DFT results

With SevenNet-0 (machine-learned potential), we obtain for orthorhombic InZnEu (Imm2, #44) a volume of 25.6 Å3/atom.